First-principles data

| Formula | Space group | System | Functional | Result |
|---|---|---|---|---|
| Mg4Pd2Sn5 | P2/m | neutral Mg vacancy (next to 4 Pd), 33-atom cell | MS1 | mean density of states in a window of roughly ±0.4 eV centred on EF 0.381 states/eV per atom |
| AgNaN2O4 | No. 43 | (100) surface plane, film thickness 9.6 Å | BLYP | CBM depth below vacuum 3.19 eV |
| WV2TiN2 | No. 44 | (100) surface plane, film thickness 5.9 Å | r²SCAN | surface energy γ 2.22 J/m2 |
| Zr4PN2 | No. 63 | neutral boron at an interstitial site, 28-atom host supercell, chemical potentials taken from the elemental phases | GGA-PBEsol | ΔEf 1.23 eV |